{"compound": "Ga2AlCu2Sc", "space_group": "Cccm, No. 66", "method": "PET-OMat-S (machine-learned potential)", "shear modulus (Hill average) [GPa]": 55.67, "Young's modulus (Hill average) [GPa]": 139.9, "highest zone-centre vibration of the computed cell [cm⁻¹]": 405.0, "Poisson's ratio (Hill average)": 0.257, "longitudinal speed of sound in a polycrystal [km/s]": 5.361, "transverse speed of sound in a polycrystal [km/s]": 3.066}
{"compound": "Au2Ag2AsF", "space_group": "Fdd2, No. 43", "method": "PBEsol", "shear modulus (Hill average) [GPa]": 8.13, "Young's modulus (Hill average) [GPa]": 23.60, "Poisson's ratio (Hill average)": 0.452, "longitudinal speed of sound in a polycrystal [km/s]": 2.924, "transverse speed of sound in a polycrystal [km/s]": 0.864, "elastic Debye temperature [K]": 112.1}
{"compound": "Au3Rb2CsAs2", "space_group": "R-3m, No. 166", "method": "PET-OMat-S (machine-learned potential)", "shear modulus (Hill average) [GPa]": 4.84, "Young's modulus (Hill average) [GPa]": 13.26, "elastic constant C11 [GPa]": 21.62, "elastic constant C12 [GPa]": 9.52, "elastic constant C13 [GPa]": 14.90, "elastic constant C33 [GPa]": 42.18}
{"compound": "Ni2Pt4Fe3", "space_group": "C2/m, No. 12", "method": "EAM (force field)", "shear modulus (Hill average) [GPa]": 36.34, "Young's modulus (Hill average) [GPa]": 102.2, "Poisson's ratio (Hill average)": 0.407, "longitudinal speed of sound in a polycrystal [km/s]": 3.821, "transverse speed of sound in a polycrystal [km/s]": 1.516, "elastic Debye temperature [K]": 220.8}
{"compound": "Ir2Cu2Ag2Ni", "space_group": "Cm, No. 8", "method": "MACE-MPA-0 (machine-learned potential)", "shear modulus (Hill average) [GPa]": 49.17, "Young's modulus (Hill average) [GPa]": 134.0, "highest zone-centre vibration of the computed cell [cm⁻¹]": 201.3, "Poisson's ratio (Hill average)": 0.363, "longitudinal speed of sound in a polycrystal [km/s]": 4.178, "transverse speed of sound in a polycrystal [km/s]": 1.938}
{"compound": "Pt8Ge", "space_group": "I4/mmm, No. 139", "method": "PET-MAD-S 1.6 (machine-learned potential)", "shear modulus (Hill average) [GPa]": 28.18, "Young's modulus (Hill average) [GPa]": 80.88, "elastic constant C11 [GPa]": 251.8, "elastic constant C12 [GPa]": 164.9, "elastic constant C13 [GPa]": 200.9, "elastic constant C33 [GPa]": 231.6}
{"compound": "Ca3Ba3As4P2", "space_group": "R32, No. 155", "method": "HSE06", "shear modulus (Hill average) [GPa]": 26.29, "Young's modulus (Hill average) [GPa]": 65.55, "energy of mixing from BaCaAs2 and BaCaP2 in the P-6m2 structure [meV/atom]": 8.101, "Poisson's ratio (Hill average)": 0.247, "longitudinal speed of sound in a polycrystal [km/s]": 4.403, "transverse speed of sound in a polycrystal [km/s]": 2.553}
{"compound": "Bi4Ni4Ce3La", "space_group": "P-43m, No. 215", "method": "PET-OMat-S (machine-learned potential)", "shear modulus (Hill average) [GPa]": 35.95, "Young's modulus (Hill average) [GPa]": 92.55, "highest zone-centre vibration of the computed cell [cm⁻¹]": 150.0, "energy of mixing from LaNiBi and CeNiBi in the F-43m structure [meV/atom]": -2.669, "Poisson's ratio (Hill average)": 0.287, "longitudinal speed of sound in a polycrystal [km/s]": 3.607}